Computed values

| formula | case | theory | result |
|---|---|---|---|
| rock-salt magnesia | Rh-for-Mg substitution (Rh_Mg), charge -1, spin 1, about Oh symmetry | hybrid DFT (HSE06) | total spin population on the Mg atoms 0.00 electrons; total spin population on the O atoms 0.36 electrons; total spin population on the Rh atoms 1.64 electrons |
| baddeleyite (zirconium oxide) | Mg-for-Zr substitution complexed with the O vacancy (Mg_Zr–V_O), charge -1, spin 1/2, on the O site with 3 Zr at a mean 2.09 Å, about C1 symmetry | r2SCAN on HSE06 geometries | total spin population on the Mg atoms 0.05 electrons; total spin population on the O atoms 0.29 electrons; total spin population on the Zr atoms 0.66 electrons |
| β-silicon nitride | Mg-for-Si substitution complexed with a P-for-Si substitution (Mg_Si–P_Si), charge 0, spin 1/2, about C1 symmetry | DD-PBE0 on HSE06 geometries | total spin population on the Mg atoms 0.00 electrons; total spin population on the N atoms 0.99 electrons; total spin population on the P atoms 0.00 electrons; total spin population on the Si atoms 0.01 electrons |